Computed values

| compound | space group | theory | result |
|---|---|---|---|
| Ti6Sn2C | Fm-3m | r2SCAN | N(EF) including spin-orbit coupling 0.34 per eV per atom |
| triclinic Ag₂Br₈HfRb | P1̄ | r2SCAN+rVV10 | N(EF) including spin-orbit coupling 0.19 per eV per atom |
| orthorhombic Al₂CaGa₂Ir | Pmma | r2SCAN | N(EF) including spin-orbit coupling 0.22 per eV per atom |
| tetragonal FeIr₃ | P4/mmm | r2SCAN | N(EF) including spin-orbit coupling 0.77 per eV per atom; SOC-corrected cohesive energy 6.01 eV per atom |
| rhombohedral Cu₃Hf₂Pd₃ | R32 | r2SCAN | N(EF) including spin-orbit coupling 0.45 per eV per atom |
| monoclinic Au₃La₃Zn | C2/m | r2SCAN | N(EF) including spin-orbit coupling 0.80 per eV per atom |
| trigonal Ir₂NiO₉Sr₃ | P3̄m1 | r2SCAN+U | N(EF) including spin-orbit coupling 0.21 per eV per atom |
| monoclinic CuPd₃Te | P2₁/m | r2SCAN | N(EF) including spin-orbit coupling 0.44 per eV per atom |
| AuNbS2 | P63/mmc | r2SCAN | N(EF) including spin-orbit coupling 0.04 per eV per atom |
| tetragonal AuGa₄La₂Pd₃ | P4̄m2 | r2SCAN | N(EF) including spin-orbit coupling 0.63 per eV per atom |
| hexagonal Al₃Hf₃Ir₂Rh | P6̄2m | r2SCAN | N(EF) including spin-orbit coupling 0.45 per eV per atom; SOC-corrected cohesive energy 6.19 eV per atom |
| orthorhombic GeIrMn | Pnma | r2SCAN | N(EF) including spin-orbit coupling 0.22 per eV per atom |
| monoclinic Ge₂PtSr₂ | C2/m | r2SCAN | N(EF) including spin-orbit coupling 0.44 per eV per atom |
| Sc3PdPt2 | P-3m1 | r2SCAN | N(EF) including spin-orbit coupling 0.55 per eV per atom |
| hexagonal AlBaSn | P6₃/mmc | r2SCAN | N(EF) including spin-orbit coupling 0.55 per eV per atom |
| monoclinic Ce₂MoN₆W | P2₁/c | r2SCAN | N(EF) including spin-orbit coupling 0.60 per eV per atom |